Simulation summary

CdSnS2 (P4/mmm), (110) surface, 11.1 Å film by GGA-PBEsol => DOS within ~0.2 eV of EF 0.156 states/eV per atom
Y3LiS3Se2 (P-62m) by GGA-PBE => E_f -1.54 eV/atom
SnSi4C5 (Cm) by PET-OMAD-S (machine-learned potential) => GH 144.1 GPa, Young's modulus (Voigt–Reuss–Hill average) 346.2 GPa, ω_max(Γ) of the simulation cell 847.1 cm-1, polycrystalline Poisson's ratio ν (Hill average) 0.202, estimated Vickers hardness (empirical correlation) 21.75 GPa, speed of sound (longitudinal, polycrystalline) 9.494 km/s
CuAu-ordered GaAlN2, silicon substitutional on nitrogen (SiN), 1 out of 16 by GGA-PBE => M_tot per cell 1 μB, largest on-site spin moment 0.199 μB
InAlSc4N6 (C2/m) by PW91 => electron effective mass 0.40 m_0
VTaN2 (P31m) by PET-OMAD-S (machine-learned potential) => E_f -1.23 eV/atom
lead fluoride (Fm-3m) by GGA-PBEsol (remark: doubtful) => static dielectric constant κ 27.5; vs measured: static permittivity = 29 (fluorite, single crystal, 298 K)
SnSi2GeO8 (P2) by GGA-PBEsol => E_f -2.19 eV/atom
TiZr2Ba3O9 (P-3m1) by GGA-PBE (remark: doubtful) => hole effective mass (harmonic mean over directions) 1.264 m_0
MoWS3Se (Pm) by HSEsol => calculated band gap Eg 1.32 eV
MnCrTe2 (10-10) surface (P-3m1), 10.6 Å thick by GGA-PBE => magnetization M 1.89 Bohr magnetons per atom
Al3Ga2InTe6, 2D form by GGA-PBEsol (remark: doubtful) => EA 3.28 eV
MoNbTaSi6 (P2), neutral niobium vacancy (VNb), 36 atoms per supercell by GGA-PBE => DOS within ~0.4 eV of EF 0.305 states/eV per atom
Si2GeO6 (C222) by HSE06+D3(BJ) (remark: doubtful: it includes the strain energy of another functional's geometry) => enthalpy of mixing ΔH_mix from the P6422 end members SiO2 and GeO2 1.576 meV atom⁻¹
cubic double perovskite OsCaBa2O6 by GGA-PBEsol (remark: doubtful) => DOS within ~0.4 eV of EF 0.535 states/eV per atom
Re2B (I4/mcm), iron substitutional on rhenium (FeRe), 1 out of 16 by LDA => DOS within ~0.4 eV of EF 0.528 states/eV per atom
anatase (titanium dioxide), (110) facet, 6.6 Å thick by PBEsol+U => ionization potential 6.37 eV; vs measured: TiO2 (anatase, I41/amd): ionisation energy = 7.3 eV (valence band maximum relative to vacuum)
W2GeSi3 (P4mm) by MACE-MPA-0 (machine-learned potential) => GH 177.7 GPa, Young's modulus (Voigt–Reuss–Hill average) 437.7 GPa, elastic stiffness constant C11 478.9 GPa, elastic stiffness constant C12 186.9 GPa, elastic stiffness constant C13 145.0 GPa, elastic stiffness constant C33 534.9 GPa
Al5P3As2 (R3m) by GGA-PBEsol => E_f -0.51 eV/atom
diamond-cubic germanium (001) surface (Fd-3m), 17.3 Å layer with hydrogen surface passivation by RPBE => calculated band gap Eg 0.46 eV
C11b AlCr2 (I4/mmm) by GGA-PBEsol => cell length a 2.926 Å, unit-cell edge length c 8.581 Å, volumetric mass density 5.920 g/cm3, average nearest-neighbor distance ⟨dNN⟩ 2.438 Å, minimum nearest-neighbour distance 2.353 Å; vs measured: a = 3, c = 8.63 Å (C11), density = 5.633 g/cm³ (X-ray)
wurtzite GaN (P63mc), (11-20) surface, 8.0 Å film by GGA-PBEsol => ionization potential 5.89 eV; vs measured: GaN (P63mc): ionisation energy = 7.5 eV (p-type; sum of electron affinity and band gap)
ZrTi4N5 (I4/m), (001) surface, 4.3 Å film by PW91 (remark: doubtful) => DOS within ~0.2 eV of EF 0.387 states/eV per atom
AuBr (P42/ncm), sheet, 2 layers by HSE06 => calculated lowest direct bandgap 2.703 eV
Al3Ga2ScN6 (010) surface (C2/m), 4.5 Å thick by GGA-PBE => work function Φ 4.70 eV
SnSSe (P3m1), sheet, 5 layers by HSE03 => calculated lowest direct bandgap 1.533 eV
HZO (Cmmm), neutral hafnium vacancy (VHf), 24 atoms per supercell by GGA-PBE (remark: doubtful) => M_tot per cell 3.933 μB
AuNa2KO2 (001) surface (Pnnm), 4.0 Å thick by GGA-PBE => average nearest-neighbor distance ⟨dNN⟩ 2.174 Å, film thickness t from the outermost nuclear positions 4.952 Å, minimum nearest-neighbour distance 2.031 Å
BiSb5Se3Te6 (Cm), 2D form, 2-layer slab by r²SCAN => calculated band gap Eg 0.63 eV
MnTe2 (Fd-3m), (001) surface, 10.9 Å film by GGA-PBE => magnetization M 1.01 Bohr magnetons per atom
zirconium nitride (10-10) surface (P63/mmc), 11.0 Å thick by GGA-PBEsol => DOS within ~0.2 eV of EF 0.395 states/eV per atom
Ta2O5 (Cmmm), (010) surface, 19.5 Å film by GGA-PBEsol => EA 4.71 eV; vs measured: Ta2O5 (phase not stated): electron affinity = 3.2 eV